Computed values

[DFT-r2SCAN] langasite (La3Ga5SiO14) (P3, no. 143): net magnetization = 0.00 μB per atom
[DFT-r2SCAN] Ca2Pd2Sn (Fdd2, no. 43): net magnetization = 0.00 μB per atom